We ran HSE06 + spin-orbit coupling on electrons in BaZnV2O7 (P21/c) (remark: The electrons are so heavy that they may hop rather than move in bands, which the calculation assumes) and found that its highest power factor normalised by the relaxation time at 300 K is 12 ×10¹⁰ W/(m K² s), its highest power factor normalised by the relaxation time at 600 K is 13 ×10¹⁰ W/(m K² s) and its highest power factor normalised by the relaxation time at 900 K is 11 ×10¹⁰ W/(m K² s).

We ran r2SCAN + spin-orbit coupling on valence-band holes in La2O2(O2) (C2/m) and found that its highest power factor normalised by the relaxation time at 300 K is 20 ×10¹⁰ W/(m K² s), its highest power factor normalised by the relaxation time at 600 K is 28 ×10¹⁰ W/(m K² s) and its highest power factor normalised by the relaxation time at 900 K is 30 ×10¹⁰ W/(m K² s).

When valence-band holes in ZrSe5 (Cmcm) is calculated with r2SCAN + spin-orbit coupling (remark: The undoped crystal's own electrons and holes change the coefficient by 10 μV/K or more up to 10¹⁸ per cm³ at 300 K, up to 10¹⁹ at 600 K and up to 10²⁰ at 900 K, and the second set's often at heavier doping and lower temperature too. Those values, of which some even have their sign reversed, hang on the gap, and on giving electrons and holes the same relaxation time. r2SCAN usually makes a gap too narrow. HSE06 gives these bands a gap of 0.19 eV), the highest power factor normalised by the relaxation time at 300 K is 13 ×10¹⁰ W/(m K² s), the highest power factor normalised by the relaxation time at 600 K is 25 ×10¹⁰ W/(m K² s) and the highest power factor normalised by the relaxation time at 900 K is 43 ×10¹⁰ W/(m K² s).

When electrons as charge carriers in Ta2CrB2 (P4/mbm) is calculated with r2SCAN + spin-orbit coupling (remark: The undoped crystal's own electrons and holes change the coefficient by 10 μV/K or more up to 10²¹ per cm³ at 300 K, up to 10²¹ at 600 K and up to 10²¹ at 900 K, and the second set's often at heavier doping and lower temperature too. Those values, of which some even have their sign reversed, hang on the overlap, and on giving electrons and holes the same relaxation time. r2SCAN can close a real gap), the highest power factor normalised by the relaxation time at 300 K is 0.54 ×10¹⁰ W/(m K² s), the highest power factor normalised by the relaxation time at 600 K is 1.7 ×10¹⁰ W/(m K² s) and the highest power factor normalised by the relaxation time at 900 K is 2.8 ×10¹⁰ W/(m K² s).